Simulation summary

compound, symmetry, method, lattice vibrational free energy at 50 K [meV/atom], lattice vibrational free energy at 100 K [meV/atom], lattice vibrational free energy at 200 K [meV/atom], lattice vibrational free energy at 298 K [meV/atom], lattice vibrational free energy at 600 K [meV/atom], lattice vibrational free energy at 1000 K [meV/atom]
lanthanum cobalt iridium oxide (LaCoIrO6), P312, r²SCAN+U, 69, 67, 57, 41, -45, -214
MnAs2O4, P42/mbc, r²SCAN+U, 60, 58, 46, 26, -71, -256
monoclinic double perovskite HfMgLa2O6, -, r2SCAN meta-GGA, 58, 56, 45, 26, -70, -253
ordered Sc1.5In0.5N, P63/mmc, r2SCAN meta-GGA, 56, 55, 45, 26, -68, -249